{"formula": "VSi(BO3)2", "sg": "R-3", "xc": "the spin-polarised Bethe-Salpeter equation (on G0W0's levels from HSE06)", "lowest crystal-field (d-d) exciton energy calculated with the BSE [eV]": 0.84}